Computed values

Q: What does r2SCAN+rVV10 give for (cyclopentadienyl)tris(dimethylamido)hafnium adsorbed on a full inhibitor layer of benzotriazole (bound by benzotriazole → C6H5N3*; 1.9 per nm²), less one molecule per cell, on clean ruthenium (0001) surface (1.57 nm² periodic slab model)?
A: The shortest N–Ru distance between the molecule and the surface (N in the molecule, Ru in the surface) is 2.20 Å, the shortest Hf–Ru distance between the molecule and the surface (Hf in the molecule, Ru in the surface) is 2.97 Å, the vertical position of the precursor's Hf atom relative to the topmost non-hydrogen atom of the unperturbed layer, positive above is 0.4 Å and the Q_Bader(adsorbate) is 0.03 e.